Computed values

Sr3PtN2S2 in P-1 by r2SCAN -> calculated bandgap energy 0.00 eV
beta-MoSi2 in P6222 by r2SCAN -> E_f -0.44 eV/atom [measured: MoSi2 (tetragonal, I4/mmm): formation enthalpy -131.9 kJ/mol]
MnAs2O4 in P42/mbc by r2SCAN -> density 4.24 g/cm^3, signed distance to the hull of all other phases (positive above) 21 meV per atom, cohesive energy of the solid 4.38 eV/atom
Dy2 Eu3 Si3 in P4/mbm by PET-OMat, harmonic, on a structure that the potential relaxed and DFT didn't -> minimum optical mode frequency at Γ from a machine-learning force field (MLFF, imaginary modes negative) 31 cm⁻¹, ω_max(Γ) (MLIP, no LO-TO splitting) 344 cm⁻¹, phonon ω_min over cell-doubling q (ML potential, < 0 if imaginary) 16 cm⁻¹, wavenumber of the largest imaginary mode from a machine-learned force field (written as negative, 0 if absent) 0 cm⁻¹, phonon ω_max (MLIP) 344 cm⁻¹, ⟨ωph⟩ (ML potential) 131 cm⁻¹
O5 Sn3 V1 in P2_1/c by r2SCAN+U+rVV10 -> density 5.83 g/cm^3, signed distance to the hull of all other phases (positive above) 40 meV per atom
OI-hafnium oxide by r2SCAN, quasi-harmonic to first order -> average linear CTE at room temperature (r2SCAN) 5.7 10⁻⁶/K, average linear thermal expansion coefficient from 300 to 1000 K calculated with r2SCAN 6.9 10⁻⁶/K, mode-averaged Grüneisen parameter at room temperature calculated with the r²SCAN functional 1.44, thermal pressure coefficient αK_T at room temperature calculated with r²SCAN 4.07 MPa/K [measured: HfO2 (monoclinic, P21/c): linear thermal expansion coefficient 6.3 10⁻⁶/K (ceramic, mean value up to 1200 °C)]
I6 K2 Sn1 in I4/m by the RPA on a reaction (on r2SCAN's orbitals, with some energies from r2SCAN+rVV10) (remark: with the correction of another form of a product) -> RPA energy of the decomposition reaction yielding solid I 0.20 eV per I atom
Cr1 O6 Sc2 Zn1 in R3 by r2SCAN+U -> V/N 10.7 Å³/atom
Re1 Sc2 in Pm by r2SCAN -> V/N 20.9 Å³/atom
Mo1 N4 Si2 in R3m by r2SCAN+rVV10 -> E_f -1.16 eV/atom
CuFe5N4 in P1 by r2SCAN -> V/N 10.6 Å³/atom
Fe2 Ga2 Te5 in P4 by r2SCAN+rVV10 -> E_f -0.18 eV/atom
SrSn2Sb2As4 in P3m1 by r2SCAN -> bulk modulus K 42 GPa
Hf1 Mn1 Sn2 in C2/m by r2SCAN (remark: the magnetic order is undecided) -> total magnetic moment per atom 0.07 μB per atom
La1 Sb1 Se1 in Pnma by r2SCAN+rVV10 -> E_f -1.63 eV/atom
Cs1 Cu1 Fe2 Se4 in Pma2 by r2SCAN -> bulk modulus K 20 GPa
Hf2 Zn1 in I4/mmm by r2SCAN -> calculated bandgap energy 0.00 eV
Cr5 O12 in Pbcn by r2SCAN+U -> V/N 14.2 Å³/atom
Lu1 Te2 in C2/m by GW (G₀W₀@r2SCAN) -> calculated bandgap energy 1.68 eV
Cl1 Rh1 Se3 Si1 in Cmc2_1 by r2SCAN+rVV10 -> E_f -0.71 eV/atom
O7 Si1 Ta2 in Cccm by r2SCAN+rVV10 -> E_f -3.01 eV/atom
(11-23)-oriented At4 Cs1 Rb2 Tl1 surface in R-3m by r2SCAN+rVV10 -> surface energy 0.23 J m-2
Sr1 Te4 Y2 in Cmcm by HSE06 -> calculated min. direct gap 1.57 eV, calculated band gap with SOC 0.83 eV
Sb3 Sr3 V1 in Cmme by r2SCAN -> maximum on-site magnetic moment 2.28 Bohr magnetons, volume magnetization μ0M 0.00 T, absolute spin polarisation at the Fermi level 0.00 %, E(lowest non-FM order) − E(FM) -4 meV per magnetic atom